[DFT (r2SCAN)] Pt9Ag17Sn in R3m, rhombohedral: bulk modulus = 146 GPa